Q: What does hybrid DFT (HSE06) give for Li substituting for Nb (Li_Nb) in L10 IrNb (1 of 16 replaced)?
A: The near-Fermi-level density of states (DOS, window half-width ≈ 0.4 eV) is 0.582 states/eV per atom.

Task: estimate the v2-sregTM result for AlNi₄Y₂Si₃ (space group No. 21).
Answer: near-Fermi-level density of states (DOS, window half-width ≈ 0.4 eV) 0.597 states/eV per atom

Task: estimate the DFT (r2SCAN) result for C substituting for O (C_O) in alpha-tin monoxide (space group No. 129) (1 of 16 replaced) (remark: doubtful: the average over energy may be far from the value at the Fermi level itself, and can even change the other way).
Answer: near-Fermi-level density of states (DOS, window half-width ≈ 0.4 eV) 0.103 states/eV per atom

Q: What does DFT (PBEsol) give for Ni₈Pd₂CoMn (space group No. 107)?
A: The near-Fermi-level density of states (DOS, window half-width ≈ 0.4 eV) is 1.388 states/eV per atom, the spin polarisation of the electronic states near the Fermi level is -44.45 %, the Voigt–Reuss–Hill shear modulus is 97.65 GPa, the E_VRH is 253.7 GPa, the frequency of the highest optical mode at Γ in the computed cell is 288.7 cm⁻¹ and the max. atomic spin moment ms is 3.201 μB.

Q: What does DFT (LDA) give for Ag substituting for Cu (site 2 of 5) in SrZrCu10 (space group Pmmm) (1 in 20)?
A: The near-Fermi-level density of states (DOS, window half-width ≈ 0.4 eV) is 0.545 states/eV per atom.

Q: What does DFT (PBEsol) give for Mn substituting for Mg (Mn_Mg) in B2 TbMg (Mn doping level: 6.25%)?
A: The near-Fermi-level density of states (DOS, window half-width ≈ 0.4 eV) is 3.803 states/eV per atom, the spin polarisation of the electronic states near the Fermi level is -75.18 %, the total spin magnetic moment of the cell is 100.8 μB and the max. atomic spin moment ms is 5.974 μB.

Q: What does HSE12s give for Ta substituting for Zr (Ta_Zr) in SnNiPdZr (space group No. 216) (1 of 8 replaced)?
A: The near-Fermi-level density of states (DOS, window half-width ≈ 0.4 eV) is 0.300 states/eV per atom.

Task: estimate the DFT (LDA) result for Ni₂ZrSi₂ (space group No. 139).
Answer: near-Fermi-level density of states (DOS, window half-width ≈ 0.4 eV) 0.602 states/eV per atom

Q: What does MVS give for A15 triniobium aluminide?
A: The near-Fermi-level density of states (DOS, window half-width ≈ 0.4 eV) is 1.219 states/eV per atom.

Q: What does DFT (r2SCAN) give for a neutral B-on-Ni antisite in Hf3Rh3Ni2B (space group P-62m) (27-atom cell)?
A: The near-Fermi-level density of states (DOS, window half-width ≈ 0.4 eV) is 0.366 states/eV per atom.

Q: What does SG4 give for neutral B at an interstitial site (Bᵢ) in TiZr₇N₈ (space group No. 123) (cell size N_atoms = 32)?
A: The near-Fermi-level density of states (DOS, window half-width ≈ 0.4 eV) is 0.309 states/eV per atom.

Task: estimate the optB86b-vdW result for a neutral S interstitial in MgScS2 (space group R-3m) (28-atom cell).
Answer: near-Fermi-level density of states (DOS, window half-width ≈ 0.4 eV) 0.355 states/eV per atom

Q: What does hybrid DFT (HSE06) give for a neutral Ir-on-Ga antisite (next to 6 Ga and 8 Ir) in HfIr6Ga5 (space group Immm) (24-atom cell)?
A: The near-Fermi-level density of states (DOS, window half-width ≈ 0.4 eV) is 0.239 states/eV per atom.

Task: estimate the hybrid DFT (HSE06) result for Si substituting for C (Si_C) in CoLa₂MgC (space group No. 123) (1 of 6 replaced).
Answer: near-Fermi-level density of states (DOS, window half-width ≈ 0.4 eV) 0.530 states/eV per atom

Task: estimate the DFT (r2SCAN) result for NiPdCo₃ (space group No. 160).
Answer: near-Fermi-level density of states (DOS, window half-width ≈ 0.4 eV) 0.959 states/eV per atom, spin polarisation of the electronic states near the Fermi level -69.66 %, Voigt–Reuss–Hill shear modulus 91.59 GPa, E_VRH 239.3 GPa, elastic tensor component C11 370.9 GPa and elastic tensor component C12 142.4 GPa

Task: estimate the BEEF-vdW result for In substituting for Pd in Pt2Pd4B (space group Fddd) (1 in 16).
Answer: near-Fermi-level density of states (DOS, window half-width ≈ 0.4 eV) 0.735 states/eV per atom

Q: What does DFT (PBEsol) give for a neutral Pd vacancy defect (Vac_Pd) (site 3 of 3) in Ga₃Pd₄La₂Si (space group No. 21) (cell size N_atoms = 30)?
A: The near-Fermi-level density of states (DOS, window half-width ≈ 0.4 eV) is 0.637 states/eV per atom.

Task: estimate the r²SCAN+rVV10 result for WSnZr₂S₆Se₂ (space group No. 8).
Answer: near-Fermi-level density of states (DOS, window half-width ≈ 0.4 eV) 0.349 states/eV per atom and formation energy referenced to the Pm phases of ZrSnS₃Se and ZrWS₃Se 2.721 meV atom⁻¹

Q: What does DFT (LDA) give for Ni₂SeS₃ (space group No. 164)?
A: The near-Fermi-level density of states (DOS, window half-width ≈ 0.4 eV) is 0.453 states/eV per atom.

Task: estimate the DFT (PBEsol) result for Pd substituting for Ru (Pd_Ru) in L12 Ru₃Nb (space group No. 221) (1 of 24 replaced).
Answer: near-Fermi-level density of states (DOS, window half-width ≈ 0.4 eV) 1.041 states/eV per atom

Q: What does HSE12 give for Li substituting for Ga in Au5AgGa (space group P4/mmm) (1 in 4)?
A: The near-Fermi-level density of states (DOS, window half-width ≈ 0.4 eV) is 0.238 states/eV per atom.

Task: estimate the optB88-vdW result for W₂Ir₂PO₉ (space group No. 1) (near configuration).
Answer: near-Fermi-level density of states (DOS, window half-width ≈ 0.4 eV) 0.274 states/eV per atom

Q: What does HSE12s give for a neutral vanadium vacancy defect (Va_V) in Mo₆V (space group No. 166) (cell size N_atoms = 28)?
A: The near-Fermi-level density of states (DOS, window half-width ≈ 0.4 eV) is 0.513 states/eV per atom.

Q: What does DFT (PBEsol) give for Co substituting for Ir (Co_Ir) in PdIr₂Y₃ (space group No. 65) (Co doping level: 25%)?
A: The near-Fermi-level density of states (DOS, window half-width ≈ 0.4 eV) is 0.521 states/eV per atom, the spin polarisation of the electronic states near the Fermi level is -4.81 %, the total spin magnetic moment of the cell is 0.437 μB and the max. atomic spin moment ms is 0.644 μB.